Computed values

Crystal  Space group  System  Functional  Remark  Result
PtTiSi2  Pmn2_1  -  AM05  -  volume 15.1 Å³ per atom
MgZnO2  P-3m1  +2.4% axial strain in the [11-20] direction  PBEsol  -  volume 9.6 Å³ per atom
Sc2SeTe2  -  nanosheet  HSEsol  -  electron affinity 4.85 eV
Ga2AlP3  P3m1  -  GW (G0W0 from PBE)  -  calculated smallest direct gap 2.675 eV
CdZnS2  R3m  -2.4% [0001] uniaxial strain, lateral dimensions fixed  PET-OMat-S (machine-learned potential)  -  energy relative to the unstrained cell 4.779 meV/atom; uniaxial stress, positive in tension -2.774 GPa
Fe7Pt  Im-3m  -  EAM (force field)  -  longitudinal speed of sound in a polycrystal 5.533 km/s; transverse speed of sound in a polycrystal 2.884 km/s; elastic Debye temperature 425.3 K
ZrMoP  P-62m  +0.8% equibiaxial strain in (0001)  PBEsol  -  calculated band gap 0.00 eV
NbWSe4  P-3m1  -0.8% equibiaxial strain in (0001)  rev-vdW-DF2  -  volume 21.0 Å³ per atom
Zn2SSe  P3m1  +1% biaxial strain in the (11-20) plane  HSE06@PBE  -  calculated smallest direct gap 2.362 eV
LiLaVO4  P4/nmm  treated as non-magnetic  r2SCAN+rVV10  -  volume 11.4 Å³ per atom
InAl2Sb3  P3m1  -  r2SCAN+rVV10  -  volume 23.9 Å³ per atom
CuAlTi2O6  R3  -1.5% equibiaxial strain in (0001)  rev-vdW-DF2  doubtful  hole mass (harmonic mean over directions) 3.966 m_e